Simulation summary

MoNb₂O₈ (Cmm2, no. 35) (+1% (001) biaxial strain) was studied in HSE06, where its calculated minimum direct band gap equals 2.976 eV and its average in-plane normal stress (+ tensile, − compressive) equals 5.008 GPa.

Within optB88-vdW, C₃H₆N₁₀O₃ (P1, no. 1) (at a pressure of 6 GPa) is found to have a calculated minimum direct band gap of 1.495 eV.